DFT results

formula	space group	system	functional	calculated minimum direct band gap [eV]
ordered MoS1.5Se0.5	Pmc2_1	2D slab, 4 ML	HSE06+D3	1.096
Cu2HgSiS2Se2	Fmm2	(110)-oriented surface, t_film = 8.3 Å	hybrid DFT (HSE06)	0.676